| Crystal | Space group | System | Functional | Result |
|---|---|---|---|---|
| BaAgNiAl₅ | Imm2 | - | BEEF-vdW | calculated band gap E_g 0.00 eV |
| In₂Ga₂P₃As | Pm | (001)-plane biaxial strain: -0.75% | PBEsol | strain energy 1.284 meV atom⁻¹; average in-plane stress (tensile positive) -1.112 GPa |